Relaxed structures from a DFT study of Sr on Hf's site next to Ti on Hf's site in HfZrO4 (Pc); polar orthorhombic phase, Hf and Zr in alternate (001) planes

They can include metastable forms, forms that only their symmetry keeps from distorting, and reference structures, such as a clean host or a free molecule. Many lattices were held, and may come from another functional. Learned potentials proposed many of the starting structures, and made any amorphous part.

A supercell with the defect (22 Hf, 96 O, 1 Sr, 1 Ti and 24 Zr atoms, charge -2), relaxed in r2SCAN:
144
Lattice="-5.2731 -10.1022 5.0861 -5.25 5.0511 -10.1482 5.2808 -5.0511 -10.1641" pbc="T T T"
Zr -0.126 -1.135 -17.822
O -1.364 -4.856 -16.499
O -1.358 0.205 -16.504
O -0.708 -2.189 -15.988
Hf 0.197 -3.869 -15.273
Ti -4.965 -8.854 -15.179
Hf -2.422 -6.219 -15.228
Hf -2.421 -1.174 -15.243
O -3.795 -5.232 -13.953
O -1.184 -4.851 -13.977
O -3.81 -0.194 -13.966
O -1.176 0.189 -13.974
O -4.549 -7.929 -13.493
O 0.694 -2.856 -13.525
O -1.935 -7.215 -13.409
O -4.526 -2.86 -13.406
O -1.927 -2.163 -13.441
Zr -2.767 -8.926 -12.7
Zr -0.152 -6.251 -12.718
Zr -2.77 -3.853 -12.689
Zr 2.47 -3.901 -12.743
Zr -0.133 -1.191 -12.692
Zr -2.785 1.187 -12.693
Zr -5.39 -6.222 -12.631
O 3.768 -4.988 -11.523
O -4.021 -10.293 -11.409
O -1.402 -9.916 -11.418
O 1.184 -5.396 -11.418
O -4.009 -5.223 -11.381
O -1.405 -4.874 -11.405
O -4.041 -0.178 -11.406
O -1.447 0.187 -11.415
O 1.773 -3.068 -11.073
O -3.354 -7.893 -10.909
O -0.737 -7.274 -10.865
O -3.357 -2.847 -10.866
O -0.735 -2.201 -10.887
O -3.36 2.22 -10.868
O -5.967 -2.183 -10.828
O -5.9 -7.184 -10.692
Hf -2.437 -11.287 -10.158
Hf 0.188 -8.932 -10.159
Hf 2.804 -6.215 -10.188
Hf 0.18 -3.925 -10.19
Hf -2.453 -1.169 -10.164
Hf -5.087 1.174 -10.154
Hf -5.051 -8.926 -10.123
Hf -2.445 -6.237 -10.14
Hf -5.081 -3.881 -10.129
O 4.113 -4.802 -8.99
O -3.798 -10.287 -8.897
O -1.184 -9.944 -8.926
O -3.821 -5.236 -8.874
O 1.425 -5.245 -8.903
O -1.204 -4.881 -8.865
O -3.848 -0.196 -8.894
O -6.468 0.204 -8.879
O -1.249 0.212 -8.91
O -6.461 -4.846 -8.846
O 0.762 -2.834 -8.425
O -1.918 -2.169 -8.353
O -1.91 -12.283 -8.341
O -4.533 -7.926 -8.33
O 0.704 -7.94 -8.341
O -7.207 -7.208 -8.287
O -1.925 -7.238 -8.331
O 3.333 -7.179 -8.34
O -4.555 -2.885 -8.319
O -7.191 -2.159 -8.31
O -4.57 2.177 -8.345
Zr -0.122 -11.281 -7.633
Zr -2.755 -8.949 -7.568
Zr 2.501 -8.899 -7.619
Zr -5.407 -6.243 -7.612
Zr -0.148 -6.248 -7.598
Zr -8.051 -3.865 -7.573
Zr -2.765 -3.868 -7.605
Zr 2.481 -3.875 -7.594
Zr -5.406 -1.179 -7.612
Zr -0.137 -1.154 -7.644
Zr -2.783 1.189 -7.633
O -4.155 -10.161 -6.404
O -1.231 -9.829 -6.406
O -4.011 -0.193 -6.353
O -1.381 0.194 -6.365
O 1.291 -10.349 -6.322
O -9.357 -5.174 -6.265
O -4.028 -5.246 -6.323
O 1.238 -5.241 -6.334
O -6.661 -4.862 -6.314
O -1.398 -4.862 -6.318
O -0.529 -12.572 -5.9
O -3.32 -7.906 -5.76
O 1.921 -7.915 -5.802
O -5.987 -7.228 -5.783
O -3.341 -2.859 -5.789
O -5.954 -2.177 -5.768
O -0.706 -2.209 -5.823
O -3.337 2.184 -5.809
O -0.688 -7.216 -5.745
O -8.533 -2.913 -5.703
O 1.928 -2.897 -5.719
Hf 0.183 -8.959 -5.076
Hf -5.101 -8.907 -5.059
Hf -7.725 -6.208 -5.066
Hf -2.442 -6.227 -5.052
Hf -5.072 -3.88 -5.074
Hf 0.18 -3.873 -5.057
Hf -2.426 -1.173 -5.101
Sr -2.495 -11.388 -5.029
O -1.171 0.163 -3.863
O -9.077 -5.246 -3.778
O -3.816 -5.21 -3.806
O -1.19 -4.866 -3.795
O -6.459 -4.85 -3.808
O -3.848 -0.213 -3.846
O -3.977 -10.164 -3.701
O -1.119 -9.833 -3.696
O -4.551 -7.844 -3.277
O -7.206 -7.208 -3.266
O -1.938 -2.185 -3.303
O -1.937 -7.2 -3.232
O -4.575 -2.899 -3.247
O 0.669 -2.894 -3.24
O -1.876 -12.274 -2.869
Zr -2.775 -8.928 -2.53
Zr -5.414 -6.218 -2.529
Zr -0.148 -6.245 -2.533
Zr -2.77 -3.858 -2.524
Zr -0.164 -1.157 -2.509
O -4.019 -10.321 -1.202
O -1.396 -9.89 -1.197
O -4.042 -5.254 -1.24
O -1.416 -4.875 -1.245
O -3.343 -7.909 -0.717
O -5.984 -7.256 -0.713
O -3.345 -2.898 -0.686
O -0.746 -2.225 -0.719
Hf -2.445 -11.287 0.016
Hf -5.066 -8.933 0.006
Hf -2.462 -6.23 0.01
O -3.825 -10.306 1.316
O -3.836 -5.235 1.282
O -4.529 -7.916 1.769

A supercell with the defect (50 Hf, 208 O, 1 Sr, 1 Ti and 52 Zr atoms, charge -2), relaxed in r2SCAN:
312
Lattice="-5.2654 -15.1533 0.008 0.0231 5.0511 -15.2342 15.7886 0 5.0542" pbc="T T T"
O -1.175 -4.858 -13.963
O 1.449 -0.189 -13.97
O -1.187 0.202 -13.973
O -3.797 -10.3 -13.941
O 0.701 -7.942 -13.42
O -1.916 -7.204 -13.39
O 0.707 -2.884 -13.416
O -1.91 -2.155 -13.416
O 0.709 2.173 -13.423
O 3.342 2.888 -13.425
Zr -2.766 -8.919 -12.702
Zr 2.492 -8.916 -12.703
Zr -0.134 -6.234 -12.688
Zr -2.769 -3.853 -12.685
Zr 2.498 -3.868 -12.692
Zr -0.134 -1.177 -12.699
Zr 5.133 -1.185 -12.705
Zr 2.494 1.19 -12.698
Zr 5.131 3.866 -12.701
O 6.379 -5.1 -11.502
O -4.012 -10.288 -11.407
O 1.238 -10.295 -11.413
O -1.386 -9.906 -11.411
O 3.856 -9.927 -11.424
O 1.226 -5.236 -11.41
O -1.387 -4.856 -11.405
O 3.82 -4.865 -11.409
O 1.243 -0.183 -11.415
O 6.501 -0.191 -11.418
O 3.872 0.206 -11.417
O 9.133 0.183 -11.42
O 11.714 4.702 -11.439
O 7.045 -8.121 -11.074
O -3.338 -7.9 -10.884
O 1.91 -7.911 -10.875
O -0.708 -7.238 -10.852
O 4.533 -7.247 -10.879
O 1.913 -2.849 -10.865
O 7.206 -2.848 -10.858
O -0.711 -2.186 -10.87
O 4.543 -2.175 -10.885
O 12.47 2.145 -10.866
O 1.931 2.193 -10.865
O 7.172 2.195 -10.879
O 9.788 2.826 -10.884
O 4.555 2.868 -10.869
O 9.848 -2.161 -10.828
Hf -2.442 -11.269 -10.158
Hf 5.446 -8.974 -10.202
Hf 0.188 -8.931 -10.157
Hf -2.443 -6.216 -10.154
Hf 2.81 -6.224 -10.161
Hf 0.182 -3.875 -10.158
Hf 10.72 -3.905 -10.171
Hf 2.819 -1.165 -10.163
Hf 13.347 -1.179 -10.177
Hf 0.186 1.189 -10.17
Hf 5.453 1.174 -10.166
Hf 10.724 1.164 -10.178
Hf 8.08 3.87 -10.166
Hf 13.338 3.882 -10.204
Ti 10.82 -8.859 -10.128
Sr 8.044 -6.328 -10.128
Hf 5.434 -3.857 -10.146
Hf 8.092 -1.176 -10.146
O 9.38 -9.854 -8.998
O -3.822 -10.293 -8.882
O 1.429 -10.293 -8.893
O 6.688 -10.294 -8.918
O -1.197 -9.908 -8.886
O 4.05 -9.922 -8.885
O 1.411 -5.25 -8.89
O 11.994 -5.228 -8.899
O -1.206 -4.855 -8.887
O 4.009 -4.836 -8.901
O 1.43 -0.189 -8.895
O 6.707 -0.154 -8.902
O 11.979 -0.178 -8.91
O 4.062 0.201 -8.897
O 9.343 0.206 -8.895
O 6.558 -5.109 -8.795
O 9.415 -4.77 -8.791
O 6.019 -7.889 -8.42
O 11.249 -7.927 -8.435
O 5.978 -2.788 -8.358
O 11.273 -2.846 -8.352
O 11.231 2.17 -8.356
O 0.701 -7.939 -8.335
O -1.934 -7.215 -8.337
O 3.34 -7.214 -8.342
O 0.694 -2.889 -8.342
O 3.32 -2.152 -8.341
O 8.594 -2.132 -8.314
O 0.699 2.166 -8.349
O 5.959 2.173 -8.343
O 3.332 2.892 -8.344
O 8.591 2.887 -8.345
O 13.867 2.929 -8.345
O 8.667 -7.222 -7.966
Zr 15.659 3.916 -7.691
Zr -0.146 -11.283 -7.612
Zr 5.119 -11.283 -7.628
Zr -2.771 -8.919 -7.598
Zr 2.492 -8.917 -7.62
Zr 7.749 -8.927 -7.611
Zr -0.148 -6.231 -7.615
Zr 5.129 -6.205 -7.643
Zr 10.396 -6.216 -7.585
Zr 2.479 -3.865 -7.623
Zr 7.757 -3.87 -7.618
Zr -0.147 -1.177 -7.627
Zr 5.116 -1.161 -7.613
Zr 10.392 -1.181 -7.633
Zr 2.486 1.186 -7.626
Zr 7.758 1.185 -7.621
Zr 13.026 1.206 -7.645
O 9.163 -9.894 -6.368
O 11.775 -0.179 -6.359
O 14.402 0.2 -6.368
O -4.028 -10.298 -6.322
O 1.238 -10.29 -6.335
O 6.504 -10.297 -6.348
O -1.397 -9.917 -6.323
O 3.871 -9.908 -6.336
O 6.513 -5.259 -6.301
O 1.239 -5.24 -6.333
O 11.786 -5.22 -6.333
O -1.398 -4.868 -6.331
O 3.878 -4.851 -6.343
O 9.141 -4.837 -6.293
O 1.24 -0.196 -6.331
O 6.504 -0.184 -6.336
O 3.862 0.207 -6.326
O 9.137 0.202 -6.339
O -3.337 -12.956 -5.808
O -0.709 -12.289 -5.774
O -3.335 -7.917 -5.771
O 1.922 -7.91 -5.783
O -0.711 -7.248 -5.786
O 4.559 -7.245 -5.794
O 1.922 -2.86 -5.778
O 7.183 -2.856 -5.78
O 12.448 -2.852 -5.793
O -0.715 -2.207 -5.816
O 4.553 -2.184 -5.781
O 9.827 -2.176 -5.782
O 7.181 2.195 -5.79
O 12.452 2.196 -5.804
O 9.817 2.863 -5.8
O 15.089 2.873 -5.825
O 7.193 -7.95 -5.73
O 9.897 -7.179 -5.635
Hf -2.449 -11.284 -5.066
Hf 2.817 -11.273 -5.084
Hf 8.097 -11.27 -5.107
Hf 0.186 -8.93 -5.075
Hf 5.447 -8.929 -5.078
Hf 10.729 -8.926 -5.079
Hf -2.448 -6.226 -5.07
Hf 2.829 -6.221 -5.088
Hf 8.092 -6.236 -5.087
Hf 0.185 -3.874 -5.07
Hf 5.457 -3.881 -5.079
Hf 10.707 -3.877 -5.08
Hf 2.818 -1.17 -5.072
Hf 8.086 -1.172 -5.089
Hf 13.347 -1.164 -5.11
Hf 0.196 1.172 -5.083
Hf 5.446 1.172 -5.077
Hf 10.715 1.172 -5.1
O 14.593 0.194 -3.854
O -3.83 -10.289 -3.803
O 1.432 -10.294 -3.815
O 6.694 -10.307 -3.829
O -1.199 -9.914 -3.808
O 4.057 -9.913 -3.815
O 9.326 -9.91 -3.841
O 1.435 -5.25 -3.816
O 6.699 -5.249 -3.803
O 11.957 -5.246 -3.822
O -1.195 -4.877 -3.812
O 4.064 -4.863 -3.82
O 9.322 -4.847 -3.795
O 1.441 -0.201 -3.789
O 6.697 -0.191 -3.82
O 11.958 -0.193 -3.843
O 4.066 0.192 -3.808
O 9.329 0.194 -3.827
O -4.521 -12.966 -3.315
O 0.694 -12.991 -3.256
O 3.322 -12.265 -3.273
O 8.596 -12.267 -3.294
O 0.692 -7.947 -3.256
O -1.934 -7.226 -3.256
O 3.324 -7.213 -3.266
O 0.687 -2.894 -3.258
O 5.956 -2.895 -3.259
O 11.22 -2.892 -3.262
O 3.33 -2.166 -3.262
O 8.585 -2.161 -3.266
O 13.852 -2.16 -3.29
O 11.218 2.159 -3.282
O -1.932 -12.266 -3.244
O 5.938 -7.953 -3.25
O 11.23 -7.96 -3.238
O 8.574 -7.205 -3.231
Zr 10.378 -11.284 -2.556
Zr 7.74 -8.925 -2.555
Zr 10.372 -6.241 -2.555
Zr 13.01 -3.867 -2.553
Zr 10.376 -1.186 -2.555
Zr 13.014 1.183 -2.571
Zr -2.8 -13.964 -2.505
Zr -0.145 -11.282 -2.534
Zr 5.116 -11.286 -2.549
Zr -2.777 -8.927 -2.523
Zr 2.488 -8.919 -2.539
Zr -0.148 -6.239 -2.533
Zr 5.117 -6.233 -2.538
Zr 2.472 -3.865 -2.546
Zr 7.749 -3.876 -2.54
Zr -0.169 -1.162 -2.511
Zr 5.112 -1.188 -2.539
Zr 7.748 1.187 -2.55
O 1.244 -10.294 -1.257
O 6.495 -10.297 -1.27
O 3.869 -9.905 -1.259
O 9.125 -9.92 -1.291
O 11.758 -5.251 -1.271
O 1.233 -5.239 -1.256
O 6.492 -5.243 -1.254
O -1.404 -4.884 -1.259
O 3.859 -4.856 -1.263
O 9.125 -4.866 -1.25
O 6.493 -0.189 -1.265
O 11.765 -0.198 -1.297
O 3.86 0.175 -1.261
O 9.122 0.18 -1.28
O 14.394 0.183 -1.306
O -1.378 -9.907 -1.249
O 1.169 -0.13 -1.21
O 1.914 -12.965 -0.71
O 7.18 -12.969 -0.748
O -0.701 -12.287 -0.704
O 4.528 -12.303 -0.747
O 9.811 -12.307 -0.747
O 1.912 -7.907 -0.714
O 7.181 -7.912 -0.73
O -0.717 -7.245 -0.7
O 4.544 -7.239 -0.712
O 9.815 -7.243 -0.711
O 7.17 -2.857 -0.719
O 12.437 -2.869 -0.729
O 1.904 -2.839 -0.725
O -0.735 -2.23 -0.713
O 4.541 -2.19 -0.707
O 9.809 -2.195 -0.715
O -3.269 -13.024 -0.629
Hf 0.175 -13.982 -0.002
Hf 5.437 -13.986 -0.036
Hf -2.444 -11.276 0.017
Hf 2.816 -11.273 -0.006
Hf 8.076 -11.282 -0.015
Hf 0.183 -8.931 0.002
Hf 5.457 -8.928 -0.001
Hf 10.707 -8.931 -0.018
Hf 2.814 -6.223 -0.005
Hf 8.075 -6.237 0.003
Hf 0.175 -3.879 -0.002
Hf 5.439 -3.875 -0.006
Hf 10.705 -3.892 -0.012
Hf 2.794 -1.159 0.001
Hf 8.069 -1.173 -0.018
Hf 13.35 -1.181 -0.038
O 6.71 -10.286 1.241
O 9.327 -9.938 1.204
O 11.96 -5.25 1.249
O 11.932 -0.219 1.21
O 9.307 0.192 1.238
O 14.612 0.162 1.192
O -1.206 -14.96 1.267
O 1.429 -10.29 1.264
O 4.068 -9.915 1.262
O 6.695 -5.231 1.258
O 4.055 -4.862 1.257
O 9.326 -4.873 1.263
O 6.683 -0.194 1.254
O 5.929 -12.967 1.708
O 3.296 -12.265 1.805
O 8.603 -12.281 1.796
O 5.966 -7.905 1.776
O 11.221 -7.946 1.803
O 3.315 -7.216 1.81
O 8.585 -7.226 1.817
O 5.94 -2.892 1.814
O 11.208 -2.912 1.809
O 8.558 -2.177 1.791
O 13.851 -2.193 1.758
Zr 7.712 -14.006 2.488
Zr 5.108 -11.295 2.54
Zr 10.387 -11.279 2.505
Zr 10.368 -6.253 2.544
Zr 7.739 -3.879 2.538
Zr 13.011 -3.872 2.525
Zr 10.349 -1.208 2.502
Zr 7.752 -8.944 2.564
O 9.282 -9.82 3.723
O 14.281 0.06 3.698
O 11.807 -10.36 3.819
O 11.752 -5.26 3.804
O 9.991 -12.57 4.241
O 12.442 -7.927 4.344

A supercell with the defect (51 Hf, 208 O, 1 Sr and 52 Zr atoms, charge -2), relaxed in r2SCAN:
312
Lattice="-5.2654 -15.1533 0.008 0.0231 5.0511 -15.2342 15.7886 0 5.0542" pbc="T T T"
O -3.822 -10.293 -13.966
O -1.192 -4.849 -13.959
O 1.446 -0.193 -13.969
O -1.184 0.192 -13.966
O 0.686 -7.951 -13.368
O -1.945 -7.195 -13.381
O 0.705 -2.89 -13.416
O -1.925 -2.157 -13.407
O 0.702 2.16 -13.42
O 3.335 2.892 -13.418
Zr -2.766 -8.919 -12.688
Zr 2.49 -8.916 -12.701
Zr -0.141 -6.231 -12.686
Zr -2.77 -3.863 -12.685
Zr 2.498 -3.869 -12.689
Zr -0.13 -1.182 -12.691
Zr 5.129 -1.182 -12.709
Zr 2.498 1.183 -12.701
Zr 5.134 3.873 -12.702
O -4.021 -10.285 -11.416
O 1.245 -10.286 -11.414
O -1.385 -9.902 -11.417
O 3.88 -9.907 -11.419
O 1.244 -5.241 -11.409
O 6.51 -5.235 -11.411
O -1.388 -4.853 -11.405
O 3.879 -4.857 -11.411
O 1.25 -0.193 -11.413
O 6.51 -0.188 -11.446
O 3.877 0.188 -11.43
O 9.139 0.195 -11.427
O 11.781 4.861 -11.431
O 1.933 -7.906 -10.86
O 7.196 -7.907 -10.872
O 4.569 -7.238 -10.854
O 1.924 -2.856 -10.874
O 7.192 -2.856 -10.873
O -0.706 -2.19 -10.864
O 4.564 -2.194 -10.887
O 9.824 -2.193 -10.885
O 1.916 2.194 -10.888
O 7.193 2.202 -10.9
O 12.463 2.191 -10.877
O 4.556 2.865 -10.891
O 9.839 2.861 -10.897
O -3.338 -7.912 -10.846
O -0.707 -7.231 -10.85
Hf -2.443 -11.275 -10.17
Hf 0.198 -8.923 -10.163
Hf 5.46 -8.932 -10.163
Hf 10.732 -8.928 -10.178
Hf -2.441 -6.218 -10.151
Hf 2.829 -6.224 -10.156
Hf 8.09 -6.218 -10.162
Hf 0.194 -3.875 -10.154
Hf 10.718 -3.874 -10.167
Hf 2.836 -1.172 -10.157
Hf 8.085 -1.166 -10.167
Hf 13.356 -1.172 -10.174
Hf 0.194 1.171 -10.159
Hf 5.458 1.174 -10.174
Hf 10.72 1.177 -10.168
Hf 8.099 3.877 -10.169
Hf 13.36 3.88 -10.178
Hf 5.458 -3.869 -10.149
O 6.691 -0.176 -8.952
O -3.842 -10.295 -8.896
O 1.461 -10.264 -8.914
O 6.709 -10.293 -8.905
O -1.212 -9.895 -8.915
O 4.081 -9.902 -8.898
O 9.338 -9.908 -8.908
O 1.441 -5.236 -8.895
O 6.71 -5.239 -8.893
O 11.963 -5.237 -8.9
O -1.194 -4.853 -8.889
O 4.08 -4.87 -8.897
O 9.337 -4.859 -8.903
O 1.441 -0.194 -8.892
O 11.974 -0.191 -8.909
O 4.076 0.19 -8.918
O 9.346 0.176 -8.913
O 11.227 -7.941 -8.354
O 11.233 -2.885 -8.353
O 3.346 -2.202 -8.388
O 8.602 -2.167 -8.357
O 5.97 2.181 -8.383
O 11.249 2.159 -8.354
O 3.315 2.874 -8.413
O 8.65 2.873 -8.406
O 13.867 2.892 -8.358
O 0.692 -7.926 -8.34
O 5.97 -7.94 -8.344
O -1.94 -7.192 -8.323
O 3.329 -7.205 -8.335
O 8.598 -7.21 -8.349
O 0.695 -2.886 -8.342
O 5.967 -2.893 -8.33
O 0.68 2.163 -8.346
Zr -0.162 -11.265 -7.644
Zr 5.127 -11.29 -7.626
Zr -2.79 -8.901 -7.633
Zr 2.486 -8.916 -7.619
Zr 7.759 -8.919 -7.628
Zr -0.142 -6.227 -7.608
Zr 5.124 -6.234 -7.619
Zr 10.386 -6.232 -7.63
Zr 2.495 -3.869 -7.623
Zr 7.752 -3.855 -7.605
Zr -0.147 -1.182 -7.61
Zr 5.126 -1.168 -7.6
Zr 10.39 -1.175 -7.625
Zr 2.482 1.186 -7.616
Zr 7.753 1.177 -7.628
Zr 13.029 1.18 -7.635
Zr 15.655 3.867 -7.642
O 6.522 -10.287 -6.352
O 1.229 -10.244 -6.36
O 9.141 -9.912 -6.351
O 6.659 -0.345 -6.44
O 11.795 -0.197 -6.353
O 3.727 0.036 -6.428
O 14.416 0.193 -6.355
O -4.031 -10.279 -6.334
O 3.882 -9.899 -6.35
O -1.411 -9.743 -6.347
O 6.501 -5.258 -6.338
O 1.238 -5.245 -6.338
O 11.769 -5.241 -6.348
O 3.868 -4.866 -6.341
O 9.143 -4.869 -6.35
O -1.4 -4.844 -6.332
O 1.174 -0.181 -6.329
O 9.198 0.226 -6.346
O 7.328 2.298 -5.956
O -0.834 -12.066 -5.949
O -3.36 -12.96 -5.779
O -3.372 -7.883 -5.783
O 1.915 -7.901 -5.782
O 7.189 -7.914 -5.792
O 4.554 -7.248 -5.788
O 9.814 -7.247 -5.806
O 1.899 -2.875 -5.806
O 12.452 -2.861 -5.8
O -0.726 -2.193 -5.776
O 4.563 -2.212 -5.777
O 9.82 -2.193 -5.815
O 12.477 2.178 -5.801
O 9.9 2.91 -5.778
O 15.088 2.864 -5.808
O -0.697 -7.187 -5.746
O 7.219 -2.921 -5.733
Hf 2.831 -11.262 -5.098
Hf 8.082 -11.276 -5.096
Hf -2.453 -11.228 -5.105
Hf 0.168 -8.924 -5.09
Hf 5.454 -8.936 -5.091
Hf 10.71 -8.931 -5.1
Hf -2.453 -6.216 -5.075
Hf 2.819 -6.227 -5.081
Hf 8.081 -6.222 -5.09
Hf 0.177 -3.885 -5.08
Hf 5.452 -3.884 -5.068
Hf 10.71 -3.874 -5.094
Hf 2.788 -1.201 -5.063
Hf 8.077 -1.154 -5.093
Hf 13.35 -1.168 -5.099
Hf 0.17 1.176 -5.079
Sr 5.381 1.234 -5.057
Hf 10.719 1.176 -5.096
O -3.863 -10.281 -3.793
O 1.41 -10.309 -3.826
O 6.692 -10.3 -3.828
O -1.237 -9.893 -3.82
O 4.065 -9.893 -3.813
O 9.321 -9.909 -3.831
O 1.418 -5.258 -3.818
O 6.699 -5.267 -3.815
O 11.961 -5.242 -3.831
O -1.214 -4.852 -3.805
O 4.068 -4.902 -3.821
O 9.333 -4.874 -3.832
O 1.361 -0.218 -3.821
O 11.967 -0.192 -3.831
O 9.346 0.179 -3.828
O 14.594 0.191 -3.836
O 6.765 -0.292 -3.712
O 3.901 0.049 -3.704
O -1.9 -12.305 -3.316
O 3.343 -12.278 -3.287
O 8.586 -12.26 -3.272
O 5.957 -7.95 -3.267
O 11.204 -7.931 -3.286
O 3.315 -7.227 -3.252
O 8.587 -7.217 -3.269
O 0.679 -2.9 -3.258
O 11.232 -2.891 -3.282
O 3.337 -2.273 -3.281
O 8.63 -2.204 -3.264
O 13.851 -2.161 -3.281
O 11.23 2.157 -3.261
O -4.572 -12.991 -3.246
O 0.679 -7.954 -3.24
O -1.957 -7.203 -3.244
O 5.947 -2.927 -3.233
O 0.754 -12.968 -2.901
Zr -2.783 -14 -2.55
Zr 5.102 -11.291 -2.554
Zr 10.375 -11.286 -2.559
Zr 7.744 -8.923 -2.552
Zr 10.377 -6.23 -2.55
Zr 7.744 -3.868 -2.555
Zr 13.01 -3.865 -2.56
Zr 10.375 -1.19 -2.555
Zr 13.009 1.184 -2.557
Zr -0.172 -11.274 -2.506
Zr -2.795 -8.917 -2.532
Zr 2.473 -8.936 -2.545
Zr -0.16 -6.242 -2.539
Zr 5.116 -6.248 -2.542
Zr 2.476 -3.897 -2.535
Zr -0.162 -1.184 -2.546
Zr 5.114 -1.187 -2.535
Zr 7.746 1.167 -2.511
O 6.5 -10.299 -1.268
O 3.867 -9.913 -1.26
O 9.129 -9.905 -1.271
O 6.495 -5.257 -1.262
O 11.757 -5.233 -1.275
O -1.406 -4.861 -1.25
O 3.862 -4.874 -1.26
O 9.127 -4.861 -1.27
O 1.236 -0.199 -1.261
O 11.759 -0.192 -1.272
O 9.144 0.176 -1.256
O 14.372 0.19 -1.276
O 1.243 -10.306 -1.241
O -1.412 -9.902 -1.246
O 1.218 -5.263 -1.247
O 6.495 -0.212 -1.214
O 3.871 0.21 -1.22
O -3.348 -12.96 -0.695
O 7.178 -12.965 -0.708
O 4.554 -12.289 -0.713
O 9.799 -12.286 -0.728
O 1.912 -7.922 -0.703
O 7.175 -7.916 -0.719
O -0.723 -7.246 -0.698
O 4.544 -7.249 -0.703
O 9.799 -7.239 -0.721
O 1.911 -2.869 -0.703
O 7.182 -2.872 -0.708
O 12.436 -2.857 -0.727
O -0.721 -2.191 -0.703
O 4.538 -2.197 -0.701
O 9.809 -2.192 -0.71
O -0.718 -12.254 -0.632
O 1.985 -13.023 -0.546
Hf 0.184 -13.971 0.004
Hf 5.439 -13.984 -0.01
Hf -2.464 -11.274 0.02
Hf 2.817 -11.279 0.018
Hf 8.071 -11.271 -0.015
Hf 0.18 -8.934 0.005
Hf 5.442 -8.939 -0.012
Hf 10.701 -8.922 -0.014
Hf 2.807 -6.233 -0.003
Hf 8.069 -6.223 -0.018
Hf 0.179 -3.879 -0.003
Hf 5.444 -3.883 -0.015
Hf 10.703 -3.876 -0.016
Hf 2.815 -1.171 -0.001
Hf 8.066 -1.172 -0.005
Hf 13.329 -1.169 -0.023
O 6.685 -5.246 1.247
O 11.947 -5.239 1.249
O 9.315 -4.858 1.249
O 11.94 -0.192 1.247
O 14.556 0.203 1.244
O -1.212 -14.956 1.28
O 1.42 -10.295 1.274
O 6.684 -10.297 1.259
O 4.059 -9.909 1.265
O 9.308 -9.905 1.251
O 4.053 -4.862 1.253
O 6.682 -0.201 1.278
O 9.313 0.201 1.256
O 5.947 -12.991 1.814
O 8.581 -12.26 1.808
O 5.95 -7.942 1.806
O 11.206 -7.93 1.804
O 3.312 -7.216 1.813
O 8.576 -7.211 1.806
O 5.946 -2.892 1.801
O 11.215 -2.888 1.803
O 8.584 -2.16 1.808
O 13.837 -2.156 1.804
O 3.32 -12.241 1.859
Zr 7.735 -13.969 2.527
Zr 5.11 -11.284 2.546
Zr 10.37 -11.284 2.526
Zr 7.735 -8.916 2.532
Zr 10.365 -6.227 2.528
Zr 7.732 -3.866 2.523
Zr 13.001 -3.868 2.524
Zr 10.368 -1.18 2.521
O 11.748 -10.29 3.813
O 9.118 -9.911 3.81
O 11.749 -5.237 3.807
O 14.39 0.193 3.799
O 9.804 -12.292 4.361
O 12.43 -7.907 4.358
